Computed values

compound; space group; case; theory; remark; result
wurtzite GaN with Ca on 8.33% of the cation sites and Si on 8.33% of the cation sites; -; stress-free, one quasi-random Ga40Ca4Si4N48 cell, single domain; DFT-PBEsol; the same calculation in r2SCAN+rVV10 missed its lab check; "piezoelectric strain coefficient d33 3.5 pm/V; piezoelectric strain coefficient d31 -1.7 pm/V; piezoelectric strain coefficient d15 -4.2 pm/V; clamped-film piezoelectric coefficient d33,f along c 2.39 pm/V"
gaseous TiCl3(NSi2H6)⁻; -; doublet, anion of: trichloro(disilylamido)titanium; ωB97X-D3(BJ); -; zero-point vibrational energy 1.650 eV
bare (001)-oriented monoclinic HfO2 surface; -; ordered monolayer of the thiol C11H24S (R-SH → RS* + H*, R = undecyl, H* on a surface anion); rev-vdW-DF2; "this kind of calculation missed its lab check; at one density or more, includes a rearrangement of the surface"; most favorable packing density by energy per molecule (2.53 or 3.79) 3.79 molecules/nm²
Al-doped rutile TiO2 with 2 Al replacing Ti and 1 O vacancy per 16 formula units; -; lowest arrangement found, (110) film at -1% biaxial strain, space group Fmm2; DFT-PBEsol; "not checked against measurements; the rutile cell can't hold a distortion that may lower it; for one orientation of the dopants"; "lowest Γ-point optical phonon frequency (47-atom cell, no LO-TO splitting) 50 cm⁻¹; frequency of the hardest optical Γ mode in the 47-atom cell with no LO-TO correction 892 cm⁻¹"
argutite (GeO2); -; P_i center, minimum-energy geometry along the jump path; DFT-r2SCAN; not checked against measurements; "lowest principal value of the defect elastic dipole, q = +3, Fermi energy at the valence-band maximum (expansion positive) 29.9 eV; intermediate principal component of the defect elastic dipole in charge state +3, Fermi energy at the valence-band maximum, positive for a defect that expands the host 31.0 eV; largest principal value of the elastic dipole tensor in charge state +3 with the Fermi level at the VBM (positive for lattice expansion) 35.5 eV"
the gas-phase dissociative ionization e⁻ + AsO → As⁺ + O + 2 e⁻; -; -; r²SCAN-D4//ωB97X-D3(BJ); "not checked against measurements; an atom's spin-orbit lowering may be too small"; Eth (thermochemical, 0 K) 14.93 eV
Rh(acac)(CO)2 adsorbed on Si-terminated MnP-type RhSi(011) (axes b < a < c); -; acac: acetylacetonate; rev-vdW-DF2; -; "change in zero-point energy upon adsorption -0.05 eV; net Bader charge of the adsorbate -1.26 e; ΔΦ upon adsorption (1 adsorbate per 1.58 nm²) -0.19 eV; maximum harmonic vibrational wavenumber of the adsorbate 3094 cm⁻¹"
diamond cubic Si; Fd-3m; In on Si's site, charge -1, no free-carrier scattering, 1e20 defects/cm³; r²SCAN + T-matrix and Boltzmann transport; this method missed its lab check on dopants that give free carriers; "mean rate of pure mass-difference scattering of phonons by defects at 1 THz 0.30 ns⁻¹; mean rate of pure mass-difference scattering of phonons by defects at 1.5 THz 2.0 ns⁻¹; mean rate of pure mass-difference scattering of phonons by defects at 2 THz 11 ns⁻¹; mean rate of pure mass-difference scattering of phonons by defects at 3 THz 290 ns⁻¹; mean rate of pure mass-difference scattering of phonons by defects at 4 THz 91 ns⁻¹; mean rate of pure mass-difference scattering of phonons by defects at 6 THz 60 ns⁻¹"
TiN(111) with a monolayer of O occupying the next N sites and an H:O ratio of 1:3 in that layer, versus amorphous SiO2 with 4.1 OH per nm²; -; "initial uptake of HfCl4 after the inhibitor (dimethylamino)trimethylsilane (100 Pa; a full layer wherever it stays), precursor pressure of 10 Pa"; transition-state theory on optB88-vdW//r²SCAN+rVV10 (no better than guessing on published processes); "r2SCAN+rVV10 missed its lab check on sticking probabilities; first steps on ideal surfaces, not a film's selectivity; one patch of a glass that a learned potential made; the slab has a lower form; this approach missed its lab check on selectivity; uptake on SiO2 may be too high; uptake on oxidised TiN is rough"; "log₁₀ of the uptake-rate ratio of oxidized TiN to SiO2 at 150 °C 12.7; log₁₀ of the uptake-rate ratio of oxidized TiN to SiO2 at 250 °C 11.2"
O vacancy in amorphous Ga–Zn–O with a cation ratio Ga:Zn of 5:1; -; -; HSE06 (relaxed in HSE06); "a learned potential made the glass; probably too shallow; leaves out levels buried in the valence band"; σ_sites of the occupied KS defect level, charge 0 0.32 eV
CaRhSn2; Cmcm; r2SCAN-optimized geometry with lattice parameters a < c < b; r²SCAN+SOC; -; vF (Fermi-surface average) 6.66 ×10⁵ m/s
In-Ga-Zn oxide (amorphous, 1:1:2 metal atomic ratio); -; "Zn atom (neighbours O at 1.95, 2.00 and 2.03 Å; H at 1.69 Å; nearest metal In at 2.85 Å; 1.69 Å from the defect) at interstitial H (charge -1; as H on metal; nearest metals Zn at 1.7 Å, In at 1.9 Å, Ga at 2.9 Å, Zn at 3.4 Å and Zn at 3.5 Å)"; r²SCAN ΔSCF; "not checked against measurements; a learned potential made the glass; usually not the lowest form at this charge; without the cell's charged background, about 0.2 eV higher per unit of positive charge"; Zn 2p core-level binding energy shift relative to the Zn average in the defect-free film 0.38 eV